Calculated properties

formula	space group	functional	remark	energy of mixing from In2Ge2O7 and Al2Ge2O7 in the Fd-3m structure [meV/atom]
orthorhombic AlGe2InO7	#74	MACE-MPA-0 (machine-learned potential)	doubtful: the cell and its end members may not have kept one structure	1.215